r2SCAN run on CdTe3Zn2 (C222_1, no. 20), biaxially strained by +2.25% in the (100) plane finished: computed band gap = 1.34 eV